First-principles data

compound, symmetry, system, theory, remark, result, experiment
tetragonal GeS₂ (germanium disulphide), P4₂/nmc, "vanadium incorporated on the Ge sublattice, 1/8 substitution", GW (G0W0 from r2SCAN), -, calculated widest band gap in the vicinity of the Fermi level 1.407 eV; calculated E_gap (HOMO-LUMO) 1.407 eV, undoped GeS2 (phase not stated): band gap 3.4 eV
monoclinic K2 Sc1 Te4 Y1, P2/m, "P(Te) defect (next to 3 K, 1 Sc and 2 Y), 1/16 substitution", DFT-r2SCAN, doubtful, substitution energy 1.89 eV, -
orthorhombic Ag1 Mo5 Nb1 Pt1, Pmm2, "Mo(Ag)⁰ defect, 32-atom host supercell, chemical potentials taken from the elemental phases", DFT-HSE06, doubtful: it includes the strain energy of another functional's geometry, ΔEf -1.81 eV, -
monoclinic Co1 In1 Se3 Ti1, P2₁/m, -, HISS, -, maximum atom-resolved spin moment 1.941 Bohr magnetons, -
(100) orthorhombic Ba1 Bi5 surface, Immm, 7.6 Å thick film, DFT-r2SCAN, -, average nearest-neighbor distance 3.177 Å; film thickness measured between the outermost atomic centers 4.955 Å; smallest interatomic separation 2.962 Å, -
(100) tetragonal In1 Pt1 Rh2 surface, I4/mmm, 4.0 Å thick film, PET-OMAD-S (machine-learned potential), -, specific surface energy 1.70 J m-2, -
GeO2, C2/m, -, DFT-r2SCAN, -, formation energy per atom -1.77 eV atom⁻¹, GeO2 (phase not stated): formation enthalpy -580 kJ/mol (298 K)
Ga2Al2BN5, Imm2, -, DFT-r2SCAN, -, formation energy per atom -0.96 eV atom⁻¹, -